Simulation summary

Compound; Space group; Case; Functional; Remark; Result
4H-carborundum; -; Mg_Si–P_Si center, minimum-energy configuration at every charge state; HSE06; not checked against measurements; "variation in defect formation energy with Fermi level at the top of the valence band, charge state +1, isotropic volume change of -1.5% 102 meV; variation in defect formation energy with Fermi level at the top of the valence band, charge state +1, isotropic volume change of +1.5% -103 meV; formation energy at -2% (001) biaxial strain relative to the unstrained crystal, charge state +1, Fermi level at the valence band maximum 304 meV; formation energy at +2% (001) biaxial strain relative to the unstrained crystal, charge state +1, Fermi level at the valence band maximum -254 meV; ΔE_form (-1% strain, uniaxial stress ∥ [100], q = +1, E_F at VBM, most stable orientation) 85 meV; ΔE_form (+1% strain, uniaxial stress ∥ [100], q = +1, E_F at VBM, most stable orientation) -69 meV"
polar orthorhombic hafnium dioxide; No. 29; La_Hf–H_i center, minimum-energy configuration at every charge state; HSE06; not checked against measurements; "variation in defect formation energy with Fermi level at the top of the valence band, charge state -2, isotropic volume change of -1.5% 345 meV; variation in defect formation energy with Fermi level at the top of the valence band, charge state -2, isotropic volume change of +1.5% -323 meV; formation energy at -2% (001) biaxial strain relative to the unstrained crystal, charge state -2, Fermi level at the valence band maximum 392 meV; formation energy at +2% (001) biaxial strain relative to the unstrained crystal, charge state -2, Fermi level at the valence band maximum -406 meV; strain-induced shift in formation energy for charge state q = -2 with E_F at the valence band maximum, uniaxial stress along [100], ε = -1% 38 meV; strain-induced shift in formation energy for charge state q = -2 with E_F at the valence band maximum, uniaxial stress along [100], ε = +1% -39 meV"
germanium (Ge); -; S_Ge–V_Ge center, minimum-energy configuration at every charge state; HSE06; the spin is unsure; "formation energy change ΔE_form of the defect in charge state 0 for a -1.5% hydrostatic change in cell volume -115 meV; formation energy change ΔE_form of the defect in charge state 0 for a +1.5% hydrostatic change in cell volume 94 meV; formation energy shift for q = 0 under -2% in-plane biaxial strain on (001), energetically preferred orientation -268 meV; formation energy shift for q = 0 under +2% in-plane biaxial strain on (001), energetically preferred orientation 103 meV; change in defect formation energy at -1% strain under uniaxial stress along [110] for charge state 0, most favorable orientation -98 meV; change in defect formation energy at +1% strain under uniaxial stress along [110] for charge state 0, most favorable orientation -6 meV"
corundum (aluminium oxide); -; C_Al–H_i center, minimum-energy configuration at every charge state; HSE06; not checked against measurements; "formation energy change ΔE_form of the defect in charge state 0 for a -1.5% hydrostatic change in cell volume 40 meV; formation energy change ΔE_form of the defect in charge state 0 for a +1.5% hydrostatic change in cell volume -46 meV; E_form(ε_biax = -2%) − E_form(ε_biax = 0), (001) plane, q = 0 -329 meV; E_form(ε_biax = +2%) − E_form(ε_biax = 0), (001) plane, q = 0 265 meV; change in defect formation energy at -1% strain under uniaxial stress along [100] for charge state 0, most favorable orientation -54 meV; change in defect formation energy at +1% strain under uniaxial stress along [100] for charge state 0, most favorable orientation 49 meV"
magnesia (MgO); -; N_O–N_O center, minimum-energy configuration at every charge state; HSE06; "the supercell may bias an open shell's anisotropy; not checked against measurements"; "variation in defect formation energy with Fermi level at the top of the valence band, charge state +2, isotropic volume change of -1.5% 224 meV; variation in defect formation energy with Fermi level at the top of the valence band, charge state +2, isotropic volume change of +1.5% -222 meV; ΔE_f at -2% biaxial strain in the (001) plane, lowest-energy defect orientation, q = +2, E_F = E_VBM 430 meV; ΔE_f at +2% biaxial strain in the (001) plane, lowest-energy defect orientation, q = +2, E_F = E_VBM -438 meV; ΔE_form (-1% strain, uniaxial stress ∥ [110], q = +2, E_F at VBM, most stable orientation) 78 meV; ΔE_form (+1% strain, uniaxial stress ∥ [110], q = +2, E_F at VBM, most stable orientation) -132 meV"